Simulation summary

Hf₂CN(101̄4) slab (R3̄m)
functional: r2SCAN
specific surface energy: 1.76 J/m2

ScSb₁₅Br₄₈(101̄) slab (Cm)
functional: r2SCAN+rVV10
specific surface energy: 0.17 J/m2

La₂Cd₂Zn₁₅(0001) slab (R3̄m)
functional: r2SCAN
specific surface energy: 1.02 J/m2

ScMoSi (P-62m), (10-10) surface
functional: r2SCAN
specific surface energy: 2.06 J/m2